{"formula": "Ba₆TeSe₂S₃", "sg": "C2/m", "xc": "r2SCAN+rVV10", "single-crystal elastic constant C44 [GPa]": 39.4, "single-crystal elastic constant C55 [GPa]": 19.9, "single-crystal elastic constant C66 [GPa]": 17.7, "single-crystal elastic constant C15 [GPa]": 10.0, "single-crystal elastic constant C25 [GPa]": -5.3, "single-crystal elastic constant C35 [GPa]": -4.7}
{"formula": "HgCd2", "sg": "I4/mmm", "xc": "r2SCAN meta-GGA", "single-crystal elastic constant C11 [GPa]": 48.4, "single-crystal elastic constant C12 [GPa]": 41.9, "single-crystal elastic constant C13 [GPa]": 36.3, "single-crystal elastic constant C33 [GPa]": 150, "single-crystal elastic constant C44 [GPa]": 18.9, "single-crystal elastic constant C66 [GPa]": 5.1}
{"formula": "La10Sn4O3", "sg": "I4/mmm", "xc": "r2SCAN meta-GGA", "single-crystal elastic constant C11 [GPa]": 127, "single-crystal elastic constant C12 [GPa]": 39.9, "single-crystal elastic constant C13 [GPa]": 44.1, "single-crystal elastic constant C33 [GPa]": 108, "single-crystal elastic constant C44 [GPa]": 25.7, "single-crystal elastic constant C66 [GPa]": 34.2}
{"formula": "BaAuSe₃", "sg": "P2₁/m", "xc": "r2SCAN+rVV10", "remark": "elastically unstable", "single-crystal elastic constant C46 [GPa]": -6.0}
{"formula": "AgSbTe", "sg": "C2/m", "xc": "r2SCAN+rVV10", "single-crystal elastic constant C46 [GPa]": 18.3}
{"formula": "Cu₃VTe₂Se₂", "sg": "Cmm2", "xc": "r2SCAN meta-GGA", "single-crystal elastic constant C44 [GPa]": 20.6, "single-crystal elastic constant C55 [GPa]": 19.5, "single-crystal elastic constant C66 [GPa]": 24.1}
{"formula": "V₄P₃", "sg": "Cmcm", "xc": "r2SCAN meta-GGA", "single-crystal elastic constant C44 [GPa]": 105, "single-crystal elastic constant C55 [GPa]": 130, "single-crystal elastic constant C66 [GPa]": 137}
{"formula": "Mg₃IrZn₈", "sg": "R3m", "xc": "r2SCAN meta-GGA", "single-crystal elastic constant C11 [GPa]": 179, "single-crystal elastic constant C12 [GPa]": 65.4, "single-crystal elastic constant C13 [GPa]": 55.8, "single-crystal elastic constant C33 [GPa]": 179, "single-crystal elastic constant C44 [GPa]": 63.4, "single-crystal elastic constant C14 [GPa]": -6.8}